Simulation summary

inverse spinel nickel gallate in No. 74 | r2SCAN | magnetic moment per atom: 0.00 Bohr magnetons per atom
monoclinic Li4C3 in No. 12 | r²SCAN+rVV10 | magnetic moment per atom: 0.00 Bohr magnetons per atom
hexagonal Hf3B5Bi in No. 187 | PBEsol | magnetic moment per atom: 0.00 Bohr magnetons per atom
anti-K2NiF4-type Ca4Bi2O | r2SCAN | magnetic moment per atom: 0.00 Bohr magnetons per atom
triclinic Zn4InAl5S12 in No. 1 | HSE06 | magnetic moment per atom: 0.00 Bohr magnetons per atom
monoclinic lutetium(III) selenide (Lu2Se3) in No. 12 | r²SCAN+D4 | magnetic moment per atom: 0.00 Bohr magnetons per atom
orthorhombic CsCuAl2Te4 in No. 46 | r²SCAN+rVV10 | magnetic moment per atom: 0.00 Bohr magnetons per atom
Cu2AuBeZn in I4mm | r2SCAN | magnetic moment per atom: 0.00 Bohr magnetons per atom
tetragonal Co2RhPt2 in No. 139 | r2SCAN | magnetic moment per atom: 1.19 Bohr magnetons per atom
monoclinic La4Ir11 in No. 12 | r2SCAN | magnetic moment per atom: 0.00 Bohr magnetons per atom
hexagonal FeWN2 in No. 187 | r2SCAN | magnetic moment per atom: 0.99 Bohr magnetons per atom
infinite-layer CaCuO2 | HSE06 | magnetic moment per atom: 0.00 Bohr magnetons per atom
monoclinic Ag2HgGeSeS3 in No. 8 | r2SCAN | magnetic moment per atom: 0.00 Bohr magnetons per atom
monoclinic Ag3SiH2I3 in No. 11 | r2SCAN | magnetic moment per atom: 0.00 Bohr magnetons per atom
monoclinic HgSCl in No. 12 | r²SCAN+rVV10 | magnetic moment per atom: 0.00 Bohr magnetons per atom
monoclinic Y7Th2C3N3F6 in No. 8 | r2SCAN | magnetic moment per atom: 0.00 Bohr magnetons per atom
BaZrP2 in R-3m | PBEsol | magnetic moment per atom: 0.00 Bohr magnetons per atom
La2BeB7 in Pnma | r²SCAN+rVV10 | magnetic moment per atom: 0.00 Bohr magnetons per atom
YAgSb2 in P4/nmm | r2SCAN | magnetic moment per atom: 0.00 Bohr magnetons per atom
cubic Li3Ni6Cu3Si4 in No. 216 | r2SCAN | magnetic moment per atom: 0.00 Bohr magnetons per atom
tetragonal Mg2Cr8Pd9Pt4Cu in No. 123 | r²SCANh | magnetic moment per atom: 0.00 Bohr magnetons per atom
Ba7EuZr2Ti6O24 in R3m | r2SCAN (remark: the magnetic order is undecided) | magnetic moment per atom: 0.17 Bohr magnetons per atom
TlZr4Te5 in P3m1 | r²SCAN+rVV10 | magnetic moment per atom: 0.00 Bohr magnetons per atom
tetragonal Ir2HgAl3 in No. 129 | r2SCAN (remark: the magnetic order is undecided) | magnetic moment per atom: 0.03 Bohr magnetons per atom
rhombohedral Co2TeO6 in No. 148 | r²SCAN+U+rVV10 | magnetic moment per atom: 0.00 Bohr magnetons per atom
tetragonal Ba3Mg4Ru2 in No. 140 | r²SCAN+rVV10 | magnetic moment per atom: 0.00 Bohr magnetons per atom
Cu2Al2Te3Se in C2 | r²SCAN+rVV10 | magnetic moment per atom: 0.00 Bohr magnetons per atom
rhombohedral Ba4Al6O13 in No. 155 | r2SCAN | magnetic moment per atom: 0.00 Bohr magnetons per atom
Ag2Te in Fd-3m | r²SCAN+rVV10 | magnetic moment per atom: 0.00 Bohr magnetons per atom
orthorhombic Ta2MoC3 in No. 71 | r2SCAN | magnetic moment per atom: 0.00 Bohr magnetons per atom
orthorhombic Hf3S in No. 63 | r2SCAN | magnetic moment per atom: 0.00 Bohr magnetons per atom
tetragonal KB5C in No. 99 | r2SCAN | magnetic moment per atom: 0.00 Bohr magnetons per atom